Simulation summary

With optB88-vdW//r2SCAN+rVV10, we obtain for the reaction MoCl5 → MoCl4* + Cl* at a full inhibitor layer of 1,3-diisopropylimidazol-2-ylidene (bound by IiPr → C9H15N2* + ½ H2; 1.7 per nm²), less one molecule per cell, on bare TiN(100) slab (A = 1.78 nm² per cell) (remark: not checked against measurements; its electronic state is in doubt) a transition-state energy (relative to the separated reactants) of -5.33 eV, an activation barrier (from the adsorbed state) of 0.77 eV, a shift of the transition-state energy by the inhibitor (inhibited less uninhibited surface, each at its best site) of -0.26 eV and a reaction energy (from the separated reactants to the adsorbed products) of -6.24 eV. Calculations on the reaction [C7H5O2]* + Ru(EtCp)2 → EtCp* + [C7H5O2]Ru(EtCp) (Ru(EtCp)2 = bis(ethylcyclopentadienyl)ruthenium) at a full inhibitor layer of benzoic acid (bound by PhCOOH + OH* → C7H5O2* + H2O; 3.4 per nm²), less one molecule per cell, on OH-terminated amorphous SiO$_{2}$ (4.1 OH nm⁻²) (A = 1.45 nm² per cell) with ωB97M-V//r2SCAN+rVV10 (remark: not checked against measurements; one patch of a glass that a learned potential made; the slab has a lower form) yield a reaction energy (from the separated reactants to the separated products) of 3.16 eV. Calculations on the reaction C6H6N* + H* → aniline at a full inhibitor layer of aniline (bound by aniline + NH2* → C6H6N* + NH3; 3.8 per nm²) on aminated m-HfO$_{2}$(001) (3.8 μ-NH$_{2}$ and 3.8 μ-OH per nm²) (A = 1.06 nm² per cell) with transition-state theory on HSE06-D3(BJ)//r2SCAN+rVV10 (remark: r2SCAN+rVV10 missed its lab check on layers' densities and losses; the slab has a lower form) yield a log10 of the net rate per site in s⁻¹, ignoring competing reactions (150 °C) of -3.1, a log10 of the net rate per site in s⁻¹, ignoring competing reactions (250 °C) of 1.0, a log10 of the net rate per site in s⁻¹, ignoring competing reactions (350 °C) of 3.7 and a log10 of the net rate per site in s⁻¹, ignoring competing reactions (450 °C) of 5.7. Calculations on the reaction HfCl4 → HfCl3* + Cl* at a full inhibitor layer of pinacolborane (bound by HBpin → BC6H12O2* + ½ H2; 2.7 per nm²), less one molecule per cell, on W (110), bare (in-plane cell area 1.48 nm², pressure of the gas 10 Pa) with transition-state theory on rev-vdW-DF2//r2SCAN+rVV10 (remark: not checked against measurements; the inhibitors move aside, over an unknown barrier; with estimated vibrations) yield a log10 of the rate constant of the reaction from the adsorbed state in s⁻¹ (250 °C) of 10.8. With r2SCAN+rVV10, we obtain for triisobutylaluminium adsorbed on a full inhibitor layer of aniline (bound by aniline → C6H6N* + ½ H2; 1.9 per nm²), less one molecule per cell, on Ru (0001), bare (A = 1.57 nm² per cell) (remark: not checked against measurements) a molecular adsorption energy (negative if bound) of -2.39 eV. Calculations on the reaction C8H20NSi* + H2 → SiMe2(nBu)(NMe2) + H* at a full inhibitor layer of butyl(dimethylamino)dimethylsilane (bound by SiMe2(nBu)(NMe2) → SiC8H20N* + ½ H2; 1.3 per nm²) on Cu (111), bare (in-plane cell area 1.48 nm², pressure of the gas 10 Pa) with transition-state theory on rev-vdW-DF2//r2SCAN+rVV10 (remark: r2SCAN+rVV10 missed its lab check on layers' densities and losses) yield a log10 of the net rate per site in s⁻¹, ignoring competing reactions (150 °C) of -5.2, a log10 of the net rate per site in s⁻¹, ignoring competing reactions (250 °C) of -3.7, a log10 of the net rate per site in s⁻¹, ignoring competing reactions (350 °C) of -2.7 and a log10 of the net rate per site in s⁻¹, ignoring competing reactions (450 °C) of -2.0. Calculations on the reaction Mo(NtBu)2(NMe2)* + H2 → MoH(NtBu)(NHtBu)(NMe2)* on β-Si3N4(0001) with 6.0 OH and 6.0 NH per nm², carrying the product of O-H* + Mo(NtBu)2(NMe2)2 → O-Mo(NtBu)2(NMe2)* + HNMe2 (1.50 nm² cell) with optB88-vdW//r2SCAN+rVV10 (remark: not checked against measurements; the precursor's own reaction is doubtful; the slab has a lower form) yield a reaction energy (from the separated reactants to the adsorbed products) of 0.11 eV. Calculations on the reaction O-H* + Zr(NMe2)4 → O-Zr(NMe2)3* + HNMe2 (Zr(NMe2)4 = tetrakis(dimethylamido)zirconium) at a full inhibitor layer of butanethiol (bound by BuSH + OH* → C4H9S* + H2O; 3.0 per nm²), less one molecule per cell, on hydroxylated monoclinic ZrO$_{2}$ ($\bar{1}$11) surface with a bridging OH density of 4.5 nm⁻² (A = 1.33 nm² per cell) with rev-vdW-DF2//r2SCAN+rVV10 (remark: not checked against measurements; an unconfirmed saddle; other bonds change too) yield a transition-state energy (relative to the separated reactants) of -0.78 eV, an activation barrier (from the adsorbed state) of 0.38 eV and a shift of the transition-state energy by the inhibitor (inhibited less uninhibited surface, each at its best site) of 1.22 eV. With r2SCAN+rVV10, we obtain for the reaction Ru(tmm)(CO)3 → C7H5O3Ru* + H* (by C-H scission, and then H2O leaves to the gas; Ru(tmm)(CO)3 = tricarbonyl(trimethylenemethane)ruthenium) at a full inhibitor layer of butanethiol (bound by BuSH + OH* → C4H9S* + H2O; 5.7 per nm²), less one molecule per cell, on wurtzite CoO(0001) with 5.7 bridging OH per nm² (a model of cobalt's native oxide) (1.40 nm² cell) (remark: not checked against measurements) a reaction energy (from the separated reactants to the adsorbed products) of 1.83 eV and a reaction energy (from the separated reactants to the separated products) of 2.19 eV. Calculations on the reaction Al(iBu)3 → C12H26Al* + H* (by C-H scission; Al(iBu)3 = triisobutylaluminium) at a full inhibitor layer of aniline (bound by aniline → C6H6N* + ½ H2; 2.6 per nm²) on bare Mo(110) (1.54 nm² cell, gas at 10 Pa) with transition-state theory on optB88-vdW//r2SCAN+rVV10 (remark: not checked against measurements; from a constrained structure, not a true saddle; with estimated vibrations) yield a log10 of the rate constant of the reaction from the adsorbed state in s⁻¹ (250 °C) of -18.6. Calculations on the reaction O-H* + MoCl5 → O-MoCl4* + HCl on OH/H-terminated Si$_{0.5}$Ge$_{0.5}$(100) (Si-OH and Ge-H on every dimer, alternating from side to side along the row) (in-plane cell area 1.22 nm², pressure of the gas 10 Pa) with transition-state theory on HSE06-D3(BJ)//r2SCAN+rVV10 (remark: r2SCAN+rVV10 missed its lab check on sticking probabilities; its electronic state is in doubt; one random arrangement of the alloy) yield a log10 of the net rate per site in s⁻¹, ignoring competing reactions (150 °C) of 4.2, a log10 of the net rate per site in s⁻¹, ignoring competing reactions (250 °C) of 4.1, a log10 of the net rate per site in s⁻¹, ignoring competing reactions (350 °C) of 4.1 and a log10 of the net rate per site in s⁻¹, ignoring competing reactions (450 °C) of 4.1. With r2SCAN+rVV10, we obtain for (cyclopentadienyl)tris(dimethylamido)hafnium adsorbed on silicon (100)-(2×1) surface in which every dimer carries one OH group and one hydrogen atom (OH always on the same side of the row) (A = 1.18 nm² per cell) (remark: not checked against measurements) a molecular adsorption energy (negative if bound) of -0.99 eV. Calculations on the reaction O-[C6H11]* + Hf(NMe2)4 → O-Hf(NMe2)3* + [C6H11]NMe2 (Hf(NMe2)4 = tetrakis(dimethylamido)hafnium) at a full inhibitor layer of 3-hexyne (bound by hexyne + H* → C6H11*; 2.7 per nm²), less one molecule per cell, on a-MoO$_{3}$ surface (4.1 OH nm⁻²) representing the native oxide of molybdenum (in-plane cell area 1.46 nm², pressure of the gas 10 Pa) with transition-state theory on r2SCAN+rVV10 (remark: not checked against measurements; from a constrained structure, not a true saddle; its electronic state is in doubt; one patch of a glass that a learned potential made; with estimated vibrations) yield a log10 of the prefactor of the reaction from the adsorbed state in s⁻¹ (250 °C) of 11.8 and a log10 of the rate constant of the reaction from the adsorbed state in s⁻¹ (250 °C) of 1.7.